Calculated properties

We ran PET-OMAD-S (machine-learned potential) on monoclinic La6BiSe5 (C2/m, no. 12) and found that its lowest zone-centre optic mode frequency (negative when imaginary) is 58.46 cm-1.
When Ti3SnC (Pm-3m) is calculated with DFT-PBEsol, the Poisson's ratio (Hill) is 0.378, the longitudinal acoustic velocity (polycrystalline average) is 5.967 km s⁻¹, the aggregate shear-wave velocity VS is 2.642 km s⁻¹ and the θD from elastic constants is 361.8 K.
When hexagonal CaC6 (P6_3/mmc, no. 194) is calculated with DFT (LDA), the density of states within about 0.4 eV of the Fermi energy is 0.217 states/eV per atom.
We ran vdW-DF3-opt2 on a (0001) slab of rhombohedral Y2Pd6B (R-3m, no. 166) (18.5 Å film) (remark: doubtful: it includes the strain energy of another functional's geometry) and found that its surface energy γ is 1.5 J/m2.